Computed values

* AsNbS4 (Cm): PBE+D3(BJ) formation energy -0.51 eV per atom
* Rh2 Sn1 (Pnma, No. 62), +2% [010] uniaxial strain: GGA-PBE average DOS within approximately ±0.4 eV of the Fermi level 0.800 states/eV per atom, energy relative to the unstrained structure 1.952 meV/atom, σ$_{uniaxial}$ (tensile > 0) 2.260 GPa
* Co3 Ge2 Si1 Ti3 (P$\bar{6}$2m, No. 189): DFT-LDA average DOS within approximately ±0.2 eV of the Fermi level 0.866 states/eV per atom, maximum spin magnetic moment on a single atom 0.000 Bohr magnetons
* MoFeB8 (C2/m), -2.25% uniaxial strain along [010]: MACE-MPA-0 (machine-learned potential) energy relative to the unstrained structure 5.025 meV/atom, σ$_{uniaxial}$ (tensile > 0) -8.990 GPa